Calculations on AlPS₄ (space group I222) with rev-vdW-DF2 yield an energy relative to the I-4 structure of 12.95 meV/atom.